When a neutral Se atom on Ge's site in clean Ge(001)-2×1 (1.28 nm² cell) is calculated with r2SCAN+rVV10 (remark: this method missed its lab check; includes a rearrangement of the surface; may include the trapping of the dopant's carrier; the dopant has lost some of that site's bonds), the fourth-layer segregation energy under a dimer row, referenced to the ninth layer, negative if favourable is -1.28 eV.